At the r2SCAN+rVV10 level, P21/c Hf₀.₅Zr₀.₅O₂ with 18.8% of the cations replaced by Tm, charge-balanced by O vacancies at 4.69% site concentration (fully relaxed, single Hf₁₃Zr₁₃Tm₆O₆₁ SQS) shows an effective CN of Tm of 6.5, a mean interatomic distance from Tm to its bonded neighbors of 2.256 Å, an effective CN of Hf of 6.6, a mean interatomic distance from Hf to its bonded neighbors of 2.124 Å, an effective CN of Zr of 6.2 and a mean interatomic distance from Zr to its bonded neighbors of 2.121 Å.